C14N2H6TeSe [P1] by rVV10 (remark: doubtful: the cell isn't fully relaxed) -> electron effective mass 0.43 m_0
C12H14N4O6Zn [P-1], external pressure of 2 GPa by rVV10 -> electron effective mass 1.69 m_0
N2SeS2O2 [C2/c] by r²SCAN+D3(BJ) -> electron effective mass 2.73 m_0
CsPbCO3H [P-6m2] by LDA -> electron effective mass 0.10 m_0
NaLiGeTeO6 [R3], -2% (0001) biaxial strain by PBEsol -> electron effective mass 0.50 m_0
CaCdOS [P63mc], +1.5% strain applied along the [0001] axis by TASK -> electron effective mass 0.36 m_0
ordered In0.75Al0.25P0.75As0.25 [Cm], (010) biaxial strain, ε∥ = +2.4%, ε⊥ = 0 by r²SCAN+D3(BJ) -> electron effective mass 0.08 m_0
BaSrCl4 [P4/mmm] by LDA -> electron effective mass 0.39 m_0